{"formula": "cubic SrTiO₃ (Pm-3m) with Y at 12.5% of the Sr positions and a dopant density of 2.1 × 10²¹ /cm³", "case": "periodic dopants in the neutral charge state, lattice vectors of the r2SCAN-relaxed undoped host, spin-orbit effects omitted", "xc": "LAK on r2SCAN geometries", "remark": "not checked against measurements; forms that distort the whole host were lower", "height of the Fermi level above the conduction band bottom in the undoped crystal with the same free-electron density and a uniform neutralising background [eV]": 0.221}
{"formula": "cubic BN (F-43m) with Se on 6.25% of the N sites (5.3×10²¹ cm⁻³)", "case": "periodic array of neutral dopants, at the undoped r2SCAN lattice, no spin-orbit coupling", "xc": "TASK on r2SCAN geometries", "remark": "not checked against measurements", "EF − EC (rigid-band approximation, undoped host at the same electron concentration) [eV]": 1.193, "DOS at the Fermi level in the rigid-band approximation (undoped host, same electron density) [per eV per cm³]": 7.5e+21}
{"formula": "ZnSe (F-43m) with I on 3.12% of the Se sites (6.9×10²⁰ cm⁻³)", "case": "periodic array of neutral dopants, at the undoped r2SCAN lattice, no spin-orbit coupling", "xc": "TASK on r2SCAN geometries", "remark": "not checked against measurements; the sampled k-points may miss some valleys", "height of the Fermi level above the conduction band bottom in the undoped crystal with the same free-electron density and a uniform neutralising background [eV]": 1.044}
{"formula": "GaAlAs2 (P-4m2) with Te on 6.25% of the As sites (1.4×10²¹ cm⁻³)", "case": "ordered alloy, periodic array of neutral dopants, at the undoped r2SCAN lattice, no spin-orbit coupling", "xc": "r2SCAN", "remark": "not checked against measurements", "EF − EC (rigid-band approximation, undoped host at the same electron concentration) [eV]": 0.552, "DOS at the Fermi level in the rigid-band approximation (undoped host, same electron density) [per eV per cm³]": 7.2e+21}
{"formula": "α-Ga₂O₃ (R-3c) doped with Si on 1.56% of the Ga sites (6.5×10²⁰ cm⁻³)", "case": "periodic dopants in the neutral charge state, lattice vectors of the r2SCAN-relaxed undoped host, spin-orbit effects omitted", "xc": "TASK on r2SCAN geometries", "remark": "not checked against measurements", "Fermi level position above the CBM [eV]": 0.821}
{"formula": "In2O3 (Ia-3) with I on 2.08% of the O sites (9.5×10²⁰ cm⁻³)", "case": "periodic array of neutral dopants, at the undoped r2SCAN lattice, no spin-orbit coupling", "xc": "LAK on r2SCAN geometries", "remark": "not checked against measurements", "EF − EC (rigid-band approximation, undoped host at the same electron concentration) [eV]": 1.172, "DOS at the Fermi level in the rigid-band approximation (undoped host, same electron density) [per eV per cm³]": 1.6e+21}
{"formula": "InGaZnO4 (R3m) with W on 4% of the Ga sites (4.9×10²⁰ cm⁻³)", "case": "crystal with Ga and Zn in separate layers, periodic array of neutral dopants, at the undoped r2SCAN lattice, site symmetry 3m, no spin-orbit coupling", "xc": "LAK on r2SCAN geometries", "remark": "not checked against measurements; another form is close in energy, and other methods may prefer it", "EF − EC (rigid-band approximation, undoped host at the same electron concentration) [eV]": 0.762, "DOS at the Fermi level in the rigid-band approximation (undoped host, same electron density) [per eV per cm³]": 1.2e+21}
{"formula": "wurtzite CdSe (P6₃mc) with an Br-for-Se substitution of 6.25%, 1.1×10²¹ per cm³", "case": "non-SOC calculation, ordered array of charge-neutral dopants, undoped r2SCAN+rVV10 cell parameters", "xc": "HSE06 on r2SCAN geometries", "remark": "not checked against measurements", "height of the Fermi level above the conduction band bottom in the undoped crystal with the same free-electron density and a uniform neutralising background [eV]": 1.591}
{"formula": "wurtzite CdS (P6₃mc) with an Al-for-Cd substitution of 6.25%, 1.2×10²¹ per cm³", "case": "non-SOC calculation, ordered array of charge-neutral dopants, undoped r2SCAN+rVV10 cell parameters", "xc": "LAK on r2SCAN geometries", "remark": "not checked against measurements", "height of the Fermi level above the conduction band bottom in the undoped crystal with the same free-electron density and a uniform neutralising background [eV]": 1.286}
{"formula": "Al-substituted ZnSe (F-43m, 3.12% Al occupancy on the Zn site, 6.9×10²⁰ cm⁻³)", "case": "periodic dopants in the neutral charge state, lattice vectors of the r2SCAN-relaxed undoped host, spin-orbit effects omitted", "xc": "LAK on r2SCAN geometries", "remark": "not checked against measurements", "EF − EC (rigid-band approximation, undoped host at the same electron concentration) [eV]": 1.073, "DOS at the Fermi level in the rigid-band approximation (undoped host, same electron density) [per eV per cm³]": 2.2e+21}
{"formula": "I-doped InGaZnO₄ (R3m, 2.78% of O sites substituted, 1.4×10²¹ cm⁻³)", "case": "Ga and Zn in separate layers, periodic neutral dopants, site beside 1 Ga and 3 Zn, undoped r2SCAN lattice, no SOC", "xc": "r2SCAN", "remark": "not checked against measurements", "EF − EC (rigid-band approximation, undoped host at the same electron concentration) [eV]": 1.338, "DOS at the Fermi level in the rigid-band approximation (undoped host, same electron density) [per eV per cm³]": 2.1e+21}
{"formula": "Se-substituted InSb (F-43m, 3.12% Se occupancy on the Sb site, 4.5×10²⁰ cm⁻³)", "case": "non-SOC calculation, ordered array of charge-neutral dopants, undoped r2SCAN+rVV10 cell parameters", "xc": "LAK on r2SCAN geometries", "remark": "not checked against measurements; the Fermi level is uncertain; the sampled k-points may miss some valleys", "Fermi level position above the CBM [eV]": 0.959}
{"formula": "F-substituted rutile GeO₂ (P42/mnm) ([F] = 1.5×10²¹ cm⁻³, 2.08% of O sites)", "case": "periodic dopants in the neutral charge state, lattice vectors of the r2SCAN-relaxed undoped host, spin-orbit effects omitted", "xc": "LAK on r2SCAN geometries", "remark": "not checked against measurements", "Fermi level position above the CBM [eV]": 1.236}
{"formula": "Al-substituted CdTe (F-43m, 6.25% Al occupancy on the Cd site, 9.0×10²⁰ cm⁻³)", "case": "non-SOC calculation, ordered array of charge-neutral dopants, undoped r2SCAN+rVV10 cell parameters", "xc": "r2SCAN", "remark": "not checked against measurements; the sampled k-points may miss some valleys", "height of the Fermi level above the conduction band bottom in the undoped crystal with the same free-electron density and a uniform neutralising background [eV]": 1.143}
{"formula": "InAlP₂ (space group P-4m2) with 12.5% of the Al atoms replaced by Si (1.4×10²¹ cm⁻³)", "case": "ordered alloy, periodically repeated neutral dopants, lattice constants fixed at the undoped r2SCAN values, no SOC", "xc": "r2SCAN", "remark": "not checked against measurements", "EF − EC (rigid-band approximation, undoped host at the same electron concentration) [eV]": 0.377, "DOS at the Fermi level in the rigid-band approximation (undoped host, same electron density) [per eV per cm³]": 7.2e+21}
{"formula": "cubic SrTiO₃ (Pm-3m) with W at 12.5% of the Ti positions and a dopant density of 2.1 × 10²¹ /cm³", "case": "periodic dopants in the neutral charge state, lattice vectors of the r2SCAN-relaxed undoped host, spin-orbit effects omitted", "xc": "r2SCAN", "remark": "not checked against measurements; the Fermi level is uncertain", "Fermi level position above the CBM [eV]": 0.472}
{"formula": "bulk BP (F-43m) in which C substitutes for 3.12% of the B (N_C = 1.3×10²¹ cm⁻³)", "case": "periodic dopants in the neutral charge state, lattice vectors of the r2SCAN-relaxed undoped host, spin-orbit effects omitted", "xc": "HSE06 on r2SCAN geometries", "remark": "not checked against measurements", "height of the Fermi level above the conduction band bottom in the undoped crystal with the same free-electron density and a uniform neutralising background [eV]": 0.312}
{"formula": "MgZnO2 (Pmc21) with Si on 3.12% of the Mg sites (6.6×10²⁰ cm⁻³)", "case": "ordered alloy, periodic array of neutral dopants, at the undoped r2SCAN lattice, no spin-orbit coupling", "xc": "LAK on r2SCAN geometries", "remark": "not checked against measurements", "height of the Fermi level above the conduction band bottom in the undoped crystal with the same free-electron density and a uniform neutralising background [eV]": 1.087}
{"formula": "bulk BP (F-43m) in which C substitutes for 6.25% of the B (N_C = 2.7×10²¹ cm⁻³)", "case": "periodic dopants in the neutral charge state, lattice vectors of the r2SCAN-relaxed undoped host, spin-orbit effects omitted", "xc": "r2SCAN", "remark": "not checked against measurements; the Fermi level is uncertain", "Fermi level position above the CBM [eV]": 0.452}
{"formula": "Al-substituted CdTe (F-43m, 3.12% Al occupancy on the Cd site, 4.5×10²⁰ cm⁻³)", "case": "non-SOC calculation, ordered array of charge-neutral dopants, undoped r2SCAN+rVV10 cell parameters", "xc": "LAK on r2SCAN geometries", "remark": "not checked against measurements; the sampled k-points may miss some valleys", "Fermi level position above the CBM [eV]": 0.949}
{"formula": "In2O3 (Ia-3) with Br on 4.17% of the O sites (1.9×10²¹ cm⁻³)", "case": "periodic array of neutral dopants, at the undoped r2SCAN lattice, no spin-orbit coupling", "xc": "r2SCAN", "remark": "not checked against measurements", "height of the Fermi level above the conduction band bottom in the undoped crystal with the same free-electron density and a uniform neutralising background [eV]": 1.702}
{"formula": "Pmc2₁ MgZnO₂ with an H-for-O substitution level of 1.56% (6.6×10²⁰ cm⁻³)", "case": "ordered alloy, periodic array of neutral dopants, site beside 2 Mg and 2 Zn, at the undoped r2SCAN lattice, site symmetry m, no spin-orbit coupling", "xc": "TASK on r2SCAN geometries", "remark": "not checked against measurements; another form is close in energy, and other methods may prefer it", "height of the Fermi level above the conduction band bottom in the undoped crystal with the same free-electron density and a uniform neutralising background [eV]": 0.691}
{"formula": "In2O3 (Ia-3) with Mo on 1.56% of the In sites (4.8×10²⁰ cm⁻³)", "case": "periodic array of neutral dopants, site beside 6 O, at the undoped r2SCAN lattice, site symmetry -3, no spin-orbit coupling", "xc": "LAK on r2SCAN geometries", "remark": "not checked against measurements; another form is close in energy, and other methods may prefer it; dopant states pin the Fermi level, so the carrier count is an estimate", "EF − EC (rigid-band approximation, undoped host at the same electron concentration) [eV]": 0.402, "DOS at the Fermi level in the rigid-band approximation (undoped host, same electron density) [per eV per cm³]": 5.8e+20}
{"formula": "wurtzite CdS (P63mc) with Ga on 1.39% of the Cd sites (2.8×10²⁰ cm⁻³)", "case": "periodic array of neutral dopants, at the undoped r2SCAN+rVV10 lattice, no spin-orbit coupling", "xc": "LAK on r2SCAN geometries", "remark": "not checked against measurements", "Fermi level position above the CBM [eV]": 0.619}